Relaxed structures from a DFT study of the Ga vacancy at the As core of the perfect 60° dislocation in GaAs (F-43m)

They can include metastable forms and reference structures, such as a clean host or a free molecule. Learned potentials proposed many of the starting structures, and made any amorphous part.

The defect in the dipole's cell (As288Ga287, net moment 1 μB), relaxed in r2SCAN:
575
Lattice="18.9511 -19.7375 -0.8986 22.6495 19.7375 0.508 0 0 16.0337" pbc="T T T"
As 24.82 -0.43 -0.227
As 23.015 -3.707 0.015
Ga 18.333 -2.882 0
Ga 25.323 -2.868 0.015
Ga 23.183 -6.17 0.144
As 16.091 -3.763 0.101
As 20.646 -16.859 0.203
Ga 23.022 -16.025 0.198
As 23.186 -13.558 0.233
As 25.604 -10.273 0.232
Ga 20.927 -9.453 0.223
As 20.875 -6.991 0.167
As 27.957 -6.919 0.208
Ga 16.274 -6.207 0.23
As 30.34 -3.436 0.187
Ga 16.121 -16.04 0.265
As 16.275 -13.584 0.327
Ga 25.548 -12.763 0.252
Ga 18.578 -12.744 0.265
As 18.623 -10.287 0.27
Ga 27.95 -9.436 0.274
Ga 30.302 -5.989 0.278
Ga 14.067 -9.491 0.387
As 14.016 -7.062 0.398
Ga 11.637 -3.032 0.408
As 11.145 -0.666 0.363
As 11.782 -10.291 0.509
Ga 32.881 -2.74 0.495
Ga 9.469 -6.37 0.625
As 7.161 -7.049 0.722
As 9.468 -3.987 0.74
As 40.44 -0.436 0.654
As 33.511 -0.319 0.727
Ga 35.918 0.44 0.682
As 36.462 2.865 0.834
Ga 5.2 -2.85 0.854
As 5.734 -0.434 1.048
Ga 8.155 0.344 1.025
Ga 1.213 0.441 1.031
Ga 32.133 3.965 1.007
Ga 34.441 7.037 0.959
As 8.822 2.756 1.13
As 32.127 6.357 1.06
As 29.896 3.113 1.155
Ga 27.561 7.079 1.247
Ga 29.813 10.28 1.165
Ga 11.346 3.469 1.29
As 11.312 6.013 1.259
Ga 13.649 6.931 1.339
As 13.659 9.448 1.281
As 27.521 9.5 1.259
Ga 25.342 13.597 1.335
Ga 25.448 3.744 1.414
As 18.409 6.157 1.416
As 25.313 6.19 1.355
Ga 20.716 6.987 1.408
As 20.675 9.447 1.379
Ga 16.005 10.274 1.353
Ga 22.98 10.286 1.351
As 23.038 12.742 1.377
As 16.068 12.76 1.356
Ga 18.429 13.558 1.397
As 25.528 16.047 1.405
As 16.258 2.844 1.481
As 23.211 2.862 1.51
Ga 18.562 3.694 1.503
As 18.631 16.021 1.455
Ga 21.005 16.865 1.461
As 14.459 -0.531 1.571
Ga 16.686 0.402 1.687
Ga 23.62 0.423 1.736
As 21.363 -0.439 1.755
As 28.271 -0.356 1.778
As 19.512 -3.716 2.028
Ga 21.792 -2.88 1.988
As 26.603 -3.655 2.063
Ga 14.932 -2.924 2.087
Ga 28.952 -2.766 2.123
Ga 30.272 0.896 2.054
Ga 19.534 -16.024 2.216
Ga 22.036 -12.733 2.238
As 22.09 -10.267 2.229
Ga 24.421 -9.451 2.226
As 17.421 -7.016 2.236
As 24.387 -6.975 2.164
Ga 19.699 -6.171 2.163
Ga 26.716 -6.134 2.189
As 17.2 -16.884 2.255
As 19.707 -13.564 2.261
Ga 15.177 -12.735 2.345
As 29.117 -10.313 2.297
Ga 17.482 -9.464 2.279
As 31.479 -6.886 2.313
As 15.197 -10.297 2.378
Ga 12.866 -6.268 2.418
As 12.753 -3.853 2.394
Ga 10.636 -9.525 2.537
Ga 33.858 -6.121 2.456
As 34.023 -3.639 2.505
As 10.612 -7.124 2.597
Ga 36.459 -2.865 2.567
As 36.98 -0.434 2.674
Ga 39.358 0.418 2.666
Ga 6.076 -6.202 2.752
As 6.166 -3.77 2.845
Ga 8.464 -3.079 2.791
Ga 32.571 0.721 2.774
Ga 35.459 3.783 2.859
As 35.536 6.208 2.942
As 2.285 -0.412 3.031
As 33.168 3.081 2.979
As 9.055 -0.713 3.074
Ga 4.663 0.437 3.054
As 5.204 2.866 3.097
Ga 7.647 3.623 3.134
Ga 30.992 7.113 3.089
As 30.963 9.516 3.145
Ga 28.761 3.906 3.176
As 7.756 6.114 3.16
As 28.713 6.315 3.234
Ga 10.131 6.9 3.24
As 12.667 2.717 3.323
As 24.115 9.459 3.349
Ga 12.488 10.324 3.265
Ga 26.395 10.311 3.28
As 26.429 12.747 3.325
Ga 13.142 0.252 3.443
As 26.596 2.914 3.424
Ga 14.986 3.647 3.439
As 14.879 6.129 3.365
As 21.884 6.162 3.418
Ga 17.208 6.971 3.406
Ga 24.163 7.01 3.364
As 17.183 9.446 3.366
Ga 19.513 10.267 3.383
As 19.579 12.731 3.397
Ga 21.908 13.567 3.391
Ga 24.449 16.893 3.427
As 19.767 2.861 3.531
Ga 22.043 3.707 3.5
As 22.112 16.024 3.452
As 17.907 -0.441 3.73
Ga 20.166 0.417 3.72
Ga 27.042 0.496 3.732
As 24.816 -0.431 3.784
As 23.007 -3.706 4.024
Ga 18.336 -2.876 4.014
Ga 25.317 -2.868 4.023
As 16.099 -3.751 4.106
As 20.643 -16.861 4.209
Ga 23.019 -16.023 4.205
As 23.186 -13.557 4.239
As 25.604 -10.274 4.239
Ga 20.925 -9.452 4.232
As 20.871 -6.99 4.176
As 27.958 -6.921 4.218
Ga 16.266 -6.194 4.238
Ga 23.179 -6.17 4.153
As 30.342 -3.436 4.194
Ga 16.122 -16.037 4.273
As 16.273 -13.58 4.335
Ga 25.548 -12.764 4.259
Ga 18.577 -12.742 4.273
As 18.62 -10.284 4.279
Ga 27.951 -9.439 4.285
Ga 30.301 -5.989 4.288
Ga 14.065 -9.483 4.396
As 14.011 -7.057 4.403
Ga 11.639 -3.011 4.431
As 11.135 -0.638 4.394
As 11.782 -10.289 4.519
Ga 32.882 -2.739 4.504
Ga 9.47 -6.367 4.627
As 7.161 -7.048 4.731
As 9.471 -3.984 4.747
As 40.431 -0.438 4.66
As 33.515 -0.318 4.736
Ga 35.922 0.441 4.69
As 36.463 2.867 4.842
Ga 5.172 -2.854 4.879
Ga 1.196 0.44 5.039
Ga 32.134 3.965 5.016
Ga 34.44 7.04 4.968
As 5.708 -0.438 5.066
Ga 8.132 0.331 5.072
As 8.813 2.746 5.143
As 32.128 6.356 5.069
As 29.896 3.112 5.164
Ga 29.812 10.281 5.171
Ga 11.336 3.466 5.276
As 11.309 6.009 5.264
Ga 13.646 6.928 5.344
Ga 27.56 7.079 5.255
As 13.658 9.446 5.29
As 27.52 9.498 5.268
Ga 25.333 13.592 5.347
Ga 25.446 3.742 5.424
As 18.405 6.154 5.424
As 25.312 6.188 5.365
Ga 20.713 6.985 5.417
As 20.671 9.444 5.388
Ga 16.004 10.272 5.362
Ga 22.975 10.283 5.361
As 23.031 12.739 5.388
As 16.068 12.759 5.365
Ga 18.43 13.557 5.406
As 25.508 16.042 5.422
As 16.251 2.841 5.485
As 23.208 2.861 5.52
Ga 18.556 3.692 5.51
As 18.632 16.02 5.463
Ga 21.008 16.862 5.469
As 14.464 -0.54 5.553
Ga 16.684 0.4 5.681
Ga 23.615 0.421 5.748
As 21.355 -0.439 5.769
As 28.272 -0.357 5.786
As 19.508 -3.715 6.044
Ga 21.789 -2.88 6.001
As 26.604 -3.655 6.069
Ga 14.929 -2.924 6.091
Ga 28.953 -2.768 6.13
Ga 30.274 0.894 6.059
Ga 19.537 -16.026 6.224
Ga 22.037 -12.735 6.246
As 22.091 -10.269 6.236
Ga 24.421 -9.452 6.233
As 17.415 -7.009 6.244
As 24.388 -6.976 6.17
Ga 19.696 -6.17 6.173
Ga 26.716 -6.135 6.196
As 17.202 -16.886 6.261
As 19.709 -13.566 6.267
As 29.117 -10.324 6.308
Ga 17.479 -9.459 6.288
As 31.478 -6.89 6.322
Ga 15.176 -12.729 6.355
As 15.193 -10.29 6.388
Ga 12.865 -6.265 6.423
As 12.751 -3.851 6.423
Ga 10.635 -9.52 6.545
Ga 33.857 -6.124 6.465
As 34.024 -3.641 6.513
As 10.611 -7.12 6.604
Ga 36.459 -2.866 6.575
As 36.982 -0.435 6.683
Ga 39.36 0.416 6.678
Ga 6.073 -6.201 6.758
Ga 8.461 -3.083 6.791
Ga 32.572 0.721 6.781
As 6.161 -3.772 6.858
Ga 35.46 3.783 6.867
As 35.537 6.208 6.95
As 2.26 -0.413 7.039
As 33.168 3.081 6.988
As 8.996 -0.714 7.125
Ga 4.626 0.443 7.057
As 5.193 2.866 7.103
Ga 7.636 3.618 7.143
Ga 30.993 7.114 7.097
Ga 28.761 3.907 7.184
As 7.752 6.11 7.168
As 28.714 6.316 7.242
As 30.963 9.517 7.152
As 12.654 2.724 7.318
Ga 10.129 6.883 7.253
Ga 12.486 10.317 7.275
Ga 26.393 10.309 7.288
As 26.427 12.744 7.335
Ga 13.102 0.268 7.367
As 26.597 2.914 7.432
Ga 14.98 3.641 7.444
As 14.874 6.122 7.373
As 21.88 6.158 7.426
Ga 17.204 6.966 7.414
Ga 24.16 7.007 7.373
As 17.18 9.441 7.376
As 24.113 9.456 7.358
Ga 19.51 10.263 7.393
As 19.576 12.727 7.408
Ga 21.905 13.565 7.404
Ga 24.442 16.89 7.447
As 19.76 2.856 7.54
Ga 22.038 3.703 7.509
As 22.106 16.022 7.467
As 17.884 -0.449 7.739
Ga 20.151 0.412 7.736
Ga 27.044 0.497 7.738
As 24.819 -0.431 7.792
As 23.014 -3.708 8.03
Ga 18.324 -2.881 8.03
Ga 25.323 -2.869 8.03
As 16.076 -3.75 8.127
As 20.644 -16.861 8.221
Ga 23.022 -16.027 8.218
As 23.186 -13.559 8.249
As 25.604 -10.274 8.247
Ga 20.927 -9.454 8.238
As 20.874 -6.992 8.181
As 27.958 -6.922 8.224
Ga 23.182 -6.171 8.159
As 30.342 -3.438 8.202
Ga 16.123 -16.041 8.279
As 16.276 -13.586 8.338
Ga 25.547 -12.764 8.265
Ga 18.579 -12.745 8.279
As 18.623 -10.287 8.282
Ga 27.951 -9.44 8.29
Ga 16.265 -6.194 8.251
Ga 30.301 -5.99 8.295
Ga 14.062 -9.477 8.409
As 14.004 -7.044 8.418
Ga 11.606 -2.995 8.425
As 11.128 -0.622 8.359
As 11.782 -10.29 8.525
Ga 32.883 -2.74 8.511
Ga 9.47 -6.353 8.629
As 7.165 -7.045 8.736
As 40.433 -0.438 8.675
As 33.514 -0.32 8.743
Ga 35.921 0.439 8.698
As 9.453 -3.973 8.767
As 36.463 2.865 8.849
Ga 5.179 -2.857 8.898
Ga 32.134 3.966 9.025
Ga 34.441 7.038 8.976
As 5.653 -0.437 9.06
Ga 1.201 0.441 9.059
As 8.765 2.697 9.144
As 32.128 6.358 9.078
Ga 8.059 0.247 9.177
As 29.896 3.115 9.173
Ga 29.814 10.284 9.178
Ga 11.267 3.395 9.266
As 11.302 5.967 9.279
Ga 27.561 7.081 9.263
As 13.653 9.431 9.3
As 27.523 9.501 9.276
Ga 25.448 3.744 9.431
As 18.399 6.143 9.432
As 25.313 6.19 9.372
Ga 13.632 6.906 9.351
Ga 20.709 6.978 9.427
As 20.669 9.439 9.397
Ga 15.998 10.263 9.371
Ga 22.975 10.28 9.371
As 23.032 12.736 9.398
As 16.065 12.752 9.374
Ga 18.425 13.553 9.415
Ga 25.336 13.591 9.358
As 25.514 16.039 9.438
As 16.237 2.82 9.494
As 23.211 2.861 9.526
Ga 18.548 3.679 9.521
As 18.628 16.017 9.474
Ga 21.001 16.862 9.481
As 14.394 -0.566 9.576
Ga 16.66 0.376 9.7
As 21.361 -0.441 9.774
As 28.272 -0.356 9.793
Ga 23.619 0.422 9.754
As 19.521 -3.719 10.045
Ga 21.799 -2.881 10.005
As 26.605 -3.655 10.078
Ga 14.924 -2.932 10.135
Ga 28.954 -2.767 10.137
Ga 30.274 0.895 10.064
Ga 19.535 -16.025 10.234
As 22.091 -10.268 10.244
Ga 24.422 -9.452 10.241
As 17.425 -7.02 10.245
As 24.389 -6.976 10.179
Ga 19.704 -6.175 10.179
Ga 26.717 -6.135 10.204
As 17.201 -16.885 10.271
As 19.708 -13.566 10.276
Ga 22.037 -12.735 10.254
As 29.117 -10.323 10.313
Ga 17.486 -9.469 10.293
As 31.478 -6.891 10.329
Ga 15.18 -12.742 10.357
As 15.202 -10.306 10.385
Ga 12.852 -6.306 10.457
Ga 33.856 -6.125 10.473
As 12.711 -3.868 10.454
As 34.021 -3.642 10.522
Ga 10.634 -9.537 10.553
As 10.601 -7.135 10.603
Ga 36.457 -2.866 10.584
As 36.979 -0.435 10.692
Ga 39.357 0.418 10.688
Ga 6.097 -6.172 10.761
Ga 8.504 -2.896 10.775
Ga 32.571 0.72 10.788
As 6.23 -3.744 10.87
Ga 35.46 3.78 10.875
As 9.345 -0.637 11.024
As 33.169 3.079 10.996
As 35.538 6.205 10.957
As 2.271 -0.413 11.061
Ga 4.65 0.434 11.089
As 5.202 2.864 11.118
Ga 7.65 3.626 11.144
Ga 30.991 7.113 11.107
Ga 28.761 3.908 11.193
As 7.75 6.115 11.177
As 30.961 9.517 11.161
As 28.713 6.317 11.25
Ga 10.127 6.886 11.251
Ga 12.486 10.317 11.281
Ga 26.403 10.322 11.297
As 26.448 12.759 11.343
As 12.584 2.652 11.376
As 26.597 2.915 11.441
As 14.854 6.089 11.382
As 21.885 6.162 11.434
Ga 17.194 6.944 11.423
Ga 24.166 7.013 11.381
As 17.172 9.425 11.383
As 24.122 9.463 11.366
Ga 19.504 10.254 11.401
As 19.572 12.721 11.416
Ga 21.902 13.562 11.411
As 19.767 2.857 11.546
Ga 14.972 3.598 11.468
Ga 22.044 3.706 11.516
As 22.103 16.021 11.475
Ga 24.438 16.892 11.454
Ga 13.452 0.351 11.582
As 17.896 -0.451 11.743
Ga 20.162 0.414 11.737
Ga 27.045 0.497 11.747
As 24.82 -0.431 11.799
As 23.015 -3.708 12.039
Ga 18.353 -2.882 12.03
Ga 25.324 -2.868 12.039
As 16.117 -3.768 12.12
As 20.644 -16.859 12.23
Ga 23.021 -16.024 12.223
Ga 20.929 -9.455 12.248
As 20.876 -6.993 12.191
As 27.958 -6.921 12.232
Ga 23.184 -6.171 12.168
As 30.341 -3.437 12.21
Ga 16.122 -16.04 12.289
As 16.275 -13.584 12.349
As 23.185 -13.557 12.258
Ga 25.547 -12.762 12.276
Ga 18.579 -12.745 12.289
As 18.624 -10.288 12.292
As 25.604 -10.273 12.256
Ga 27.951 -9.439 12.298
Ga 16.282 -6.214 12.254
Ga 30.301 -5.99 12.303
Ga 14.074 -9.515 12.407
As 14.031 -7.092 12.412
As 11.783 -10.297 12.534
As 11.707 -2.81 12.486
Ga 32.881 -2.74 12.52
Ga 9.526 -6.334 12.639
As 7.2 -6.999 12.744
As 9.542 -3.909 12.722
As 40.431 -0.436 12.684
Ga 35.919 0.44 12.707
As 33.512 -0.319 12.752
Ga 5.19 -2.84 12.876
Ga 8.23 0.288 12.937
As 36.463 2.865 12.859
Ga 32.134 3.962 13.032
Ga 34.441 7.031 12.984
As 5.77 -0.436 13.068
Ga 1.198 0.442 13.068
As 32.127 6.354 13.085
As 8.803 2.736 13.16
As 29.896 3.112 13.18
Ga 29.835 10.315 13.187
Ga 11.297 3.462 13.346
As 11.306 6.003 13.284
Ga 27.57 7.095 13.271
As 13.656 9.437 13.305
As 27.54 9.521 13.284
Ga 25.452 3.75 13.439
As 18.404 6.147 13.441
As 25.321 6.199 13.38
Ga 13.643 6.917 13.366
Ga 20.713 6.982 13.433
As 20.672 9.443 13.404
Ga 16.001 10.267 13.378
Ga 22.978 10.285 13.377
As 23.037 12.741 13.404
As 16.066 12.754 13.381
Ga 18.427 13.554 13.422
Ga 25.342 13.598 13.36
As 25.523 16.047 13.438
As 16.254 2.827 13.512
As 23.214 2.866 13.535
Ga 18.563 3.685 13.528
As 18.628 16.018 13.481
Ga 21.002 16.863 13.489
As 14.439 -0.557 13.664
Ga 16.7 0.39 13.707
As 21.363 -0.438 13.78
As 28.272 -0.357 13.802
Ga 23.622 0.425 13.761
Ga 21.8 -2.879 14.016
As 19.522 -3.718 14.057
As 26.605 -3.655 14.087
Ga 14.944 -2.977 14.1
Ga 28.953 -2.768 14.147
Ga 30.273 0.895 14.077
Ga 19.535 -16.024 14.242
As 24.389 -6.976 14.188
Ga 19.705 -6.174 14.188
Ga 26.717 -6.134 14.212
As 17.2 -16.884 14.28
As 19.708 -13.565 14.286
Ga 22.036 -12.734 14.264
As 22.092 -10.268 14.255
As 29.116 -10.316 14.322
Ga 17.485 -9.469 14.303
Ga 24.422 -9.451 14.251
As 17.427 -7.02 14.26
As 31.478 -6.888 14.337
Ga 15.18 -12.741 14.371
As 15.201 -10.304 14.404
Ga 12.87 -6.353 14.424
As 12.751 -3.924 14.398
Ga 33.856 -6.123 14.48
As 34.021 -3.64 14.53
Ga 10.632 -9.539 14.56
As 10.604 -7.136 14.626
Ga 36.457 -2.865 14.593
As 36.978 -0.434 14.701
Ga 39.356 0.418 14.697
Ga 6.089 -6.192 14.774
As 6.2 -3.762 14.848
Ga 8.5 -3.043 14.816
Ga 32.571 0.72 14.798
Ga 35.459 3.781 14.884
As 33.168 3.08 15.005
As 35.537 6.206 14.967
As 9.089 -0.685 15.054
As 2.295 -0.412 15.055
Ga 4.684 0.434 15.065
As 5.203 2.867 15.123
Ga 30.991 7.112 15.112
Ga 7.642 3.624 15.155
Ga 28.761 3.907 15.2
As 7.753 6.115 15.186
As 30.96 9.515 15.169
As 28.713 6.316 15.258
Ga 10.128 6.896 15.268
Ga 12.487 10.32 15.289
Ga 26.401 10.317 15.303
As 26.44 12.753 15.347
As 12.668 2.73 15.362
As 26.597 2.915 15.449
As 14.88 6.127 15.392
As 21.885 6.163 15.442
Ga 17.21 6.97 15.432
Ga 24.165 7.013 15.388
As 17.183 9.444 15.391
As 24.12 9.462 15.373
Ga 19.513 10.266 15.409
As 19.579 12.73 15.423
Ga 21.908 13.568 15.417
Ga 13.151 0.284 15.535
Ga 14.993 3.648 15.473
Ga 22.045 3.707 15.524
As 22.11 16.025 15.48
Ga 24.447 16.895 15.455
As 19.768 2.859 15.557
Ga 20.163 0.414 15.745
As 17.898 -0.447 15.762
Ga 27.045 0.498 15.755
